First-principles data

When W-site Sn (Sn_W) in WAs2 (No. 12) (25% Sn substitution) is calculated with HSE03, the density of states within about 0.4 eV of the Fermi level is 0.294 states/eV per atom.
We ran HSE12s on Y-site Zr (Zr_Y) (next to 2 Al and 6 Zn) in Y4Zn3Al (No. 47) (sublattice concentration 1/16) and found that its density of states within about 0.4 eV of the Fermi level is 0.596 states/eV per atom.
We ran PBEsol on a neutral Ga-on-Sn antisite (Ga_Sn) in Ba5Ga2Al3Sn (No. 187) (calculated in a cell of 44 atoms) (remark: doubtful) and found that its density of states within about 0.4 eV of the Fermi level is 0.503 states/eV per atom.
When HfPtSe3Te (Cm) is calculated with LDA, the density of states within about 0.4 eV of the Fermi level is 0.238 states/eV per atom.